compound; symmetry; case; method; surface energy per unit area [J/m2]
Au1 In1 Te2(001) slab; I-42m; d_slab = 6.9 Å; MACE-MPA-0+D3(BJ) (machine-learned potential); 0.25